DFT results

* bare amorphous InGaZnO4, surface Ga atom (bonded to 3 O, and to C of the adsorbate; 1.5 Å below the adsorbate-free surface's top heavy atom) beside reacted GaMe3 (split into C2H6Ga (on O) and CH3 (on Ga)), coverage 0.86 per nm²: r2SCAN ΔSCF on r2SCAN+rVV10 geometries (remark: its lab check passed, but had no case like this; one small patch, and a learned potential made the glass; other products may be lower) core-level Ga 2p3/2 binding-energy shift (relative to the substrate's own line) -0.67 eV, initial-state part of the Ga 2p3/2 shift (relative to the substrate's own line) -0.77 eV, final-state (screening) part of the Ga 2p3/2 shift (relative to the substrate's own line) 0.10 eV